Simulation summary

| Compound | Space group | System | Method | Remark | Result |
|---|---|---|---|---|---|
| IrSi | Pnma | magnesium on the iridium site, chemical potentials bounded by the elemental phases or spontaneous vacancy formation, competing compounds not considered | PBEsol on r2SCAN geometries | not checked against measurements | solution energy of Mg under Ir-rich conditions, relative to bulk Mg 0.81 eV; solution energy of Mg under Si-rich conditions, relative to bulk Mg -0.64 eV |
| Si2N2O | Cmc2_1 | cobalt on the silicon site, charge +1, spin 3, about C1 symmetry, nucleus: N with 2 Si at 1.72 to 1.73 Å and 1 Co at 1.80 Å, 1.8 Å from the atom with the most spin | HSE06 | - | site-projected net spin of p character (PAW sphere) 0.307 electrons |
| monoclinic HfO2 | - | pair made of a hydrogen interstitial defect and tungsten on the hafnium site, net spin moment: 2 μB for charge -1, 1 μB for charge -2, metastable defect configuration for charge -1 | DD-r2SCAN + one-dimensional multiphonon theory with HSE06 coupling | such values missed their lab check badly, and real capture can be far faster | direct nonradiative multiphonon electron capture cross section at T = 300 K, initial charge state -1 1.5e-17 cm² |
| cubic diamond (C) | - | scandium on a lattice site, μ_tot(q = 0) = 1 μB, μ_tot(q = -1) = 0 μB | HSE06 | - | (0/1−) defect level above the top of the valence band 2.02 eV; (0/1−) defect level below the bottom of the conduction band 3.27 eV |